## Mn at the Σ3 (112) coherent twin (symmetric tilt about [1-10]) in bcc Mo, taking the place of molybdenum atoms, 1.37 solute atoms per square nanometre
DFT-PBEsol results
remark: the functionals differ on the solute's moment
moment on the Mn solute atom: 2.32 μ_B